Computed values

* tetragonal BaSrPbSnO₆ [I4̄, no. 82]: HSE06@PBE calculated direct gap E_g,dir 1.342 eV
* 24R-ZnS, (112̄0) in-plane biaxial strain of +3%: Stillinger-Weber (force field) E_strained − E_unstrained 10.53 meV atom⁻¹, half-trace of the in-plane stress tensor (compression negative) 2.883 GPa